Crystal  Space group  Case  Theory  Result
Mn-Co-Pd-Ni compound MnCoPdNi  Pmmm, orthorhombic  (100) in-plane biaxial strain of -2%  PBE  d_max from Mn to its first coordination shell 2.626 Å; perpendicular strain ε_⊥ along the (100) normal 2.667 %
Mn-Pt-Ga compound Mn2PtGa  Pmmm, orthorhombic  +2% axial strain in the [010] direction  PBEsol  d_max from Mn to its first coordination shell 2.733 Å; mean strain normal to the load axis -0.668 %
MnI2  C2/m  +1.2% uniaxial strain along [010]  rev-vdW-DF2  d_max from Mn to its first coordination shell 2.888 Å; mean strain normal to the load axis -0.314 %
ordered MnS0.5Te0.5  P21/m, monoclinic  -1.6% axial strain in the [001] direction  PBE  d_max from Mn to its first coordination shell 2.874 Å; mean strain normal to the load axis 0.418 %
Na3MnCPO7  P21/m  +0.8% uniaxial strain along [010]  PBEsol  d_max from Mn to its first coordination shell 2.353 Å; mean strain normal to the load axis -0.189 %
layered Li2MnO3  C2/m  at 12 GPa  LDA  d_max from Mn to its first coordination shell 1.864 Å; ΔV/V -7.436 %
manganese bromide (MnBr2)  C2/m, monoclinic  at 1.5 gigapascals  rev-vdW-DF2  d_max from Mn to its first coordination shell 2.662 Å; ΔV/V -5.709 %
calcium manganese tin oxide (CaMnSnO4)  Imma, orthorhombic  +1% axial strain in the [100] direction  PBE  d_max from Mn to its first coordination shell 2.311 Å; mean strain normal to the load axis -0.334 %
LaMnSi2  Cmcm  -  PBEsol  d_max from Mn to its first coordination shell 2.381 Å
copper manganese oxide (CuMnO2)  P-1, triclinic  (001) in-plane biaxial strain of +4.5%  PBEsol  d_max from Mn to its first coordination shell 1.953 Å; perpendicular strain ε_⊥ along the (001) normal -2.464 %
NiMn  Amm2  at 15 GPa  PBEsol  d_max from Mn to its first coordination shell 2.436 Å; ΔV/V -6.748 %
ordered Mn2Ga0.5Al0.5B2  Cmmm, orthorhombic  (010) in-plane biaxial strain of +1%  PBEsol  d_max from Mn to its first coordination shell 2.156 Å; perpendicular strain ε_⊥ along the (010) normal -1.032 %